Calculated properties

Within DFT (PBEsol), the Cu-on-Mo substitutional defect at a C11b MoSi2 (112)/[1-10] symmetric tilt boundary (with 1.22 solute atoms per square nanometre) (remark: not checked against measurements) is found to have a segregation energy from the same sort of site in bulk MoSi2 (negative if bound) (most stable site) of -0.55 eV.